Computed values

1. VWS₂Se₂ [P6̄m2, #187]: PBE+D3(BJ) E_form -0.8 eV per atom
2. Cs₄Mn₂O₅ [Cm, #8]: PBE+U E_form -1.6 eV per atom
3. KLaNbRuO₆ [F4̄3m, #216]: GGA-PBEsol E_form -2.4 eV per atom
4. Cs₂WBr₃I₃ [R3m, #160]: SevenNet-l3i5 (machine-learned potential) E_form -1.0 eV per atom
5. In2Ga5As7 [Cm], Cm order with 48% unlike pairs: GGA-PBE E_form -0.3 eV per atom
6. ZrWN₂ [P6̄m2, #187]: GGA-PBEsol E_form -1.1 eV per atom
7. ordered SnS₀.₅Te₀.₅ [P4/mmm, #123]: PET-OMat-S (machine-learned potential) E_form -0.3 eV per atom
8. AuAl [P2₁/m, #11]: GGA-PBE E_form -0.4 eV per atom [experiment: AuAl (phase not stated): formation enthalpy = -18.5 kcal/mol (298 K)]
9. NbPt2S2Te4 [P3m1]: LDA (remark: doubtful: it includes the strain energy of another functional's geometry) E_form -0.5 eV per atom
10. PbSi₂N₄ [I4̄2d, #122]: SevenNet-0 (machine-learned potential) E_form -0.3 eV per atom
11. Sr₂TiVO₆ [P4/mmm, #123]: GGA-PBEsol E_form -3.1 eV per atom
12. VSnSe4 [P-3m1]: LDA (remark: doubtful: it includes the strain energy of another functional's geometry) E_form -0.4 eV per atom
13. BaPb3S2Se2 [R-3m]: GGA-PBE E_form -0.9 eV per atom
14. magnesium metatitanate [P4mm, #99]: r2SCAN+D3(BJ) E_form -3.0 eV per atom [experiment: MgTiO3 (geikelite, R-3): formation enthalpy = -1572.8 kJ/mol (298.15 K)]
15. bismuth scandium oxide [R3c, #161]: vdW-DF-C09 E_form -2.6 eV per atom
16. InGaPAs [R3m]: GGA-PBE E_form -0.3 eV per atom